Simulation summary

compound; space group; system; functional; result
NaAgGaBO₄; I4̄; -; HSE06; electron effective mass 0.38 electron masses
GaS; R3̄m; W_{Ga} center, 1 out of 14; LDA; "net spin moment of the cell 1 μB; largest spin moment on one atom 0.536 μB"